When a neutral aluminum monovacancy (12-fold site) in PdAl₆Ge₂ (P31m) (pure-element reservoirs, 27-atom supercell) is calculated with optB88-vdW (remark: doubtful: it includes the strain energy of another functional's geometry), the formation energy is -0.16 eV.

We ran DFT (r2SCAN) on the ScAuIn(101̄0) surface (P6₃/mmc) (8.3 Å thick) and found that its mean distance to the nearest neighbour is 2.747 Å, its distance between the film's outermost nuclei is 6.605 Å and its shortest distance between two atoms is 2.613 Å.

When Mg2YAg (F-43m) is calculated with DFT (PBEsol), the lowest optical phonon at the zone centre (negative if imaginary) is 104.6 cm⁻¹.

When the PdNi₃GeSi(112̄0) surface (P3m1) (5.9 Å thick) is calculated with DFT (r2SCAN), the mean distance to the nearest neighbour is 2.344 Å, the distance between the film's outermost nuclei is 4.380 Å and the shortest distance between two atoms is 2.262 Å.

When Bi2Sb2S3Te3 (Pm) is calculated with rev-vdW-DF2, the volume is 29.9 Å³/atom.

When CdGa₆N₂P₅ (Imm2) (close dopant pair) is calculated with DFT (r2SCAN), the largest spin moment on one atom is 0.123 μB.

When a molybdenum atom occupying a vanadium lattice site (8-fold site) in V₃Ru₅ (Pbam) (1 in every 12 substituted) is calculated with DFT (r2SCAN), the density of states within about 0.4 eV of the Fermi level is 0.528 states/eV per atom.

We ran AM05 on L12 CrPt3 (Pm-3m) and found that its net magnetic moment is 0.67 μB/atom. Measurements on it find a saturation moment per atom of 0.545 μB (Cu3Au type, 0 K, ordered state).

We ran DFT (PBEsol) on MnFePtNi₃ (P4mm) and found that its net magnetic moment is 1.36 μB/atom.

We ran rMS-RPBEl on a bromine atom occupying a carbon lattice site in rock-salt ZrC (1 in every 16 substituted) and found that its density of states within about 0.4 eV of the Fermi level is 0.223 states/eV per atom.

When a tin atom occupying an aluminum lattice site (next to 2 As and 2 P) in Ga₂Al₂PAs₃ (Amm2) (1 in every 8 substituted) is calculated with mTASK, the theoretical widest gap near the Fermi level is 1.772 eV and the theoretical gap between filled and empty levels is 0.000 eV.

We ran MACE-MPA-0 (machine-learned potential) on a rhodium atom occupying an indium lattice site in Ti₃InN (Pm3̄m) (1 in every 8 substituted) and found that its substitution energy is -0.72 eV.